Calculated properties

reaction MoCp(CO)2(NO)* → MoCp(CO)(NO)* + CO* on Mo(321) precovered with 10.8 H per nm², in-plane cell area 1.67 nm² by RPBE//rev-vdW-DF2 (remark: an adsorbed state may be short-lived) => forward barrier E_a,fwd, referenced to the adsorbed reactant 0.42 eV
adsorbed CH₃OH splitting into adsorbed CH₃ and OH on Ir(211) predosed with 1.6 (Cp) per nm², in-plane cell area 1.82 nm² by rev-vdW-DF2 => carbon-oxygen distance in the activated complex (bond being broken) 1.85 Å, magnitude of the imaginary vibrational wavenumber at the saddle point, slab kept rigid 597 cm^-1, Q_ads^TS (Bader, net) -0.12 e, ΔE_ZPE‡ for the forward reaction -0.12 eV
clean (0001) surface of ruthenium, band of the antisymmetric C-H stretch of CH3 bonded to three Ru (2 modes per cell) at the reacting site after the step InMe3 → InMe2* + Me*, in-plane cell area of 1.0 nm² by rev-vdW-DF2 (remark: the product may have lower forms) => mean bond distance of the stretching bonds 1.125 Å
vapor-phase oxidative addition (OA) step RhH(CO)₃ + CH₃CH₂I → RhH(C₂H₅)I(CO)₃ by transition-state theory with Eckart tunneling on CCSD(T)//ωB97X-D3(BJ) (remark: the same calculation in ωB97M-V missed its lab check on rates; may be far slower at low pressure; backside and radical paths weren't searched; its basis overbinds saddles with such heavy atoms, so the barrier is probably too low) => common logarithm of the high-pressure limiting rate coefficient in cm³ molecule⁻¹ s⁻¹ at 100 °C -30.1, common logarithm of the high-pressure limiting rate coefficient in cm³ molecule⁻¹ s⁻¹ at 200 °C -27.0, common logarithm of the high-pressure limiting rate coefficient in cm³ molecule⁻¹ s⁻¹ at 300 °C -24.9, common logarithm of the high-pressure limiting rate coefficient in cm³ molecule⁻¹ s⁻¹ at 400 °C -23.4
rutile GeO₂ (#136), point defect Ir_Ge, charge 0, spin 1/2, about D2h symmetry, nucleus: Ge with 6 O at 1.86 to 1.91 Å, 3.46 Å from the atom with the most spin, mean of 4 alike by DD-PBE0 on HSE06 geometries => e²qQ/h of ⁷³Ge 17.6 MHz, atomic spin population (Voronoi partitioning) -0.001 electrons
C incorporated interstitially just under the mixed Si–Ti termination of TiSi(210), axes b < c < a, 1.0 C atoms/nm², most stable site 2.15 to 4.3 Å deep by rev-vdW-DF2 => vertical position of C above the clean surface's outermost atoms -4.31 Å, r(C–nearest Si) 1.93 Å, r(C–nearest Ti) 2.03 Å, net charge on carbon (Bader partitioning) -2.13 e
amorphous GaZnO_x (Ga/Zn = 1/2), Zn atom (bonded to 4 O at 1.94 to 2.11 Å), non-defective cell, melt-quench realization 7 by LAK on r2SCAN geometries (remark: such values missed their lab check; a learned potential made the glass) => ⁶⁷Zn quadrupolar coupling constant C_Q 31.2 MHz
amorphous InZnO_x (In/Zn = 1/3), O atom (bonded to 3 In and 1 Zn; 3.44 Å from the defect) at an O vacancy with one H 3.4 Å away (charge -1; as H on metal; the missing O was bonded to 3 In and 1 Zn; the metals nearest to the vacant site are In at 1.7 Å, Zn at 2.0 Å, Zn at 2.2 Å, Zn at 2.7 Å and Zn at 3.0 Å) by HSE06 on r2SCAN geometries (remark: such values missed their lab check; a learned potential made the glass; it may ionize in a larger cell; metals trap two of the electrons, and in HSE06 such forms are almost never as stable as charge +1) => oxygen-17 quadrupolar coupling C_Q -1.94 MHz
a-Ga₂O₃, one Ne atom, at one cell's bottleneck, in a ring of 6 Ga and 6 O atoms, centred 0.73 Å from the nearest atom of the undisturbed glass, closest contact Ne to Ga 2.31 Å by r2SCAN+rVV10 (remark: a learned potential made the glass; bonds of the glass change; the barrier is only a lower bound for its path; one of the path's saddles is unconfirmed, so the barrier may be too low; a lower path may be missing) => jump length across the barrier 2.0 Å, maximum host-atom displacement between the endpoints of the migration step 0.8 Å, migration energy E_m for that individual jump from its shallower side, computed with coarser settings 0.03 eV, single-jump E_a from the more stable side (coarser settings) 0.40 eV
hydroxylated wurtzite ZnO(10-10), with 3.0 terminal OH, 3.0 bridging OH and 3.0 H2O per nm², O atom (in ClMoO2; bonded to Mo; one of 2 alike) of reacted MoO2Cl2 (split into ClHMoO3 (with OH from the slab, with no bond to the surface) and Cl (on Zn)), coverage 0.75 per nm² by r2SCAN ΔSCF on r2SCAN+rVV10 geometries (remark: not checked against measurements; other products may be lower; less sure, as electrons probably drifted into a level that the hole pulls down) => O 1s core-electron binding energy shift (ΔCEBE) relative to O bound to Mo in an isolated MoO₂Cl₂ molecule -2.28 eV, O 1s core-level shift minus its initial-state part, relative to O bonded to Mo in gas-phase MoO₂Cl₂ -1.05 eV
regular As-As bond with 2 added F atoms near the Al₂O₃/As-terminated GaAs(001) interface, 1.0 Å beneath the top (001) surface of GaAs, As-terminated, in contact with Al₂O₃, interface 1 by HSE (remark: one site in one model; the passivant doesn't stay bonded at the defect; the defect moves or rebonds away from this site; not checked against measurements) => E_pass (vs. F₂ molecules, E_F at GaAs midgap, exothermic if negative) -9.36 eV, passivation reaction energy (negative if exothermic) from 2 HF, releasing H2 (Fermi level at mid-gap of GaAs) -3.55 eV
W (#229), gallium atoms randomly occupying tungsten lattice sites, c = 3.0/100 per lattice site, no phonons, direction-averaged by LDA + Kubo-Greenwood on PBEsol geometries (remark: spin-orbit coupling, which is left out, would probably raise it) => ρ_res 23.6 micro-ohm cm, concentration-normalised residual resistivity of the defects 7.9 μΩ cm per % of sites
PdCl₂ in its bulk form (Pnnm), etch reaction PdCl2(s) + 2 CH3CN(g) → PdCl2(CH3CN)2(g) by r2SCAN+rVV10 => overall reaction energy per removed atom 0.10 eV
α-cristobalite SiO₂ (101) with silanol number α_OH = 4.9 nm⁻² (single silanols), surface O atom (bonded to H and Si, and to Ga of the adsorbate; donating an H bond to O; 0.1 Å below the adsorbate-free surface's top heavy atom) beside the adsorbed product of the step O-GaMe2* + NH3 → O-GaMe(NH2)* + CH4 (earlier: GaMe3 binds at O-H and loses Me as CH4), at a coverage of 0.61/nm² by HSE06 ΔSCF on r2SCAN+rVV10 geometries (remark: its lab check passed, but had no case like this; the product may have lower forms) => O 1s binding energy (referenced to the vacuum level of the adsorbate-free surface, calibrated to one measured line) 539.42 eV, O 1s CLS relative to the substrate component 1.47 eV
the reaction CHNH2* → CNH2* + H* on Al/Cu-terminated θ-CuAl2(101) by harmonic transition-state theory on optB88-vdW//rev-vdW-DF2 (remark: the same calculation in rev-vdW-DF2 missed its lab check on barriers) => lg(k_fwd/s⁻¹) at 200 °C 2.8, lg(k_fwd/s⁻¹) at 300 °C 4.8, lg(k_fwd/s⁻¹) at 400 °C 6.2, log₁₀(k_−1/s⁻¹), reverse step, per site with θ = 1 for each reacting adsorbate, T = 300 °C 7.4
amorphous In-Ga oxide (In:Ga = 1:1), Ga atom (bonded to 4 O; 3.89 Å from the defect) at interstitial H (charge -1; as H on metal; nearest metals In at 1.8 Å, In at 2.1 Å, In at 3.1 Å, Ga at 3.3 Å and Ga at 3.3 Å) by r²SCAN (remark: not checked against measurements; a learned potential made the glass; usually not the lowest form at this charge; includes a lasting rearrangement of the glass; without the cell's charged background, about 0.2 eV higher per unit of positive charge; with the core hole its sign may differ) => initial-state chemical shift of the Ga 1s binding energy from its mean in the defect-free film 0.13 eV, initial-state Ga 1s core-level binding energy shift relative to the same atom in the defect-free structure 0.04 eV
zinc-blende ZnSe, (N_Se–V_Zn) defect complex, charge state -2, C_3v symmetry by PBEsol at r2SCAN's lattice => mean N–Zn distance over 3 neighbors of the defect N atom in a 64-site cell with one k-point 1.935 Å
P21/c monoclinic phase of Hf₀.₅Zr₀.₅O₂ with N dopants at 3.12% of anion sites and charge-neutralizing O vacancies at 1.56% of sites, epitaxially strained to the (111) plane of the polar phase at +2% biaxial strain, in its own lowest-energy orientation, single Hf₁₆Zr₁₆O₆₁N₂ SQS by GGA-PBEsol (remark: not checked against measurements) => direction-averaged clamped-strain static permittivity 20.6, out-of-plane static dielectric constant (constant strain, long axis ~55° and twofold axis ~55° from the film normal, normal inside the obtuse angle) 21.3, tr(ε_∞)/3 5.37, smallest principal component of the clamped static dielectric tensor 17.4, intermediate principal static dielectric constant at constant strain 21.8, largest principal static relative permittivity ε^S 22.5
reconstructed clean β-Si₃N₄(0001) surface after replacement of 2.0 N atoms per nm² with 3 Br each, surface area of 1.50 nm² per cell by r2SCAN+rVV10 (remark: a rebuilt layer, which a real surface needn't reach) => shift of the vacuum level from the unmodified surface, relative to the potential deep in the slab 0.27 eV
pseudomorphic Al0.25Ga0.75N on GaN(0001), Al atom (bonded to 3 N at 1.81 Å; 2.4 Å from the defect's centre; 3.4 Å into the Al0.25Ga0.75N from the interface at the N face (000-1) of GaN) at an N vacancy (charge +3; 4.1 Å into the Al0.25Ga0.75N from the interface at the N face (000-1) of GaN) in a stack by HSE06 ΔSCF (remark: atoms' shifts narrowly missed their lab check; one small model of the interface; the alloy is an ordered stand-in; the frozen core made Al's shifts 12% off in test molecules) => Al 2p chemical shift relative to the same atom in the absence of the defect 1.82 eV
WSi₂ (#139), Ir diffusion via vacancies, from substitutional Ir on the Si sublattice plus an Si vacancy, the most stable pair having Ir on an W site by optB86b-vdW on r2SCAN geometries (remark: the same calculation in r2SCAN missed its lab check; may not be converged with the cell's size; an upper bound; sensitive to the numerical settings) => activation energy of diffusion at a fixed vacancy concentration 0.27 eV
aqueous-phase reaction of F⁻ with Si(SiH₃)(OH)₂-SiH₃ (Si cluster model) that breaks the Si-Si bond, no added explicit water, 1 mol L⁻¹ etchant, associative reaction path by ωB97M-V/C-PCM//B3LYP-D4 (remark: this method missed its lab check; the change with temperature is unreliable; with so few waters the barrier may be far off) => log10(k_Eyring/s⁻¹) per bond at 80 °C with 1 mol/L etchant 10.6
the gas-phase insertion Ga(CH3)3 + SiHCl → Ga(SiHClCH3)(CH3)2 by ωB97X-D3(BJ) => Hirshfeld atomic charge q(Ga) in the product 0.42 e, Hirshfeld atomic charge q(Si) in the product 0.20 e
amorphous Ga-Zn oxide (Ga:Zn = 2:1), Ga atom (bonded to 4 O at 1.81 to 1.87 Å) (the 2nd highest in coupling of 3 such), defect-free, quenched sample 5 by LAK on r2SCAN geometries (remark: such values missed their lab check; a learned potential made the glass) => nuclear quadrupole coupling constant C_Q of ⁷¹Ga 14.7 MHz